First-principles data

HSE06 ΔSCF on r2SCAN+rVV10 geometries predicts that an N atom (in C4H11HfN2; bonded to 2 C and Hf, and to Hf of the surface; N-C 1.46 to 1.48 Å, N-Hf 2.15 Å, N-surface Hf 2.27 Å) of the adsorbed product of the step O-Hf(NMe2)3* → O-Hf(NMe2)(NMeCH2)* + HNMe2 (earlier: Hf(NMe2)4 binds at O-H and loses NMe2 as HNMe2) on hydroxylated m-HfO2(-111) with terminal and bridging OH coverages of 2.3 and 2.3 nm⁻² (coverage 0.76 × 10¹⁴ cm⁻²) (remark: not checked against measurements; the product may have lower forms) has a core-level shift (CLS) of N 1s referenced to the N atom with 2 C and one Hf as nearest neighbors in an isolated Hf(NMe2)4 molecule of -0.08 eV.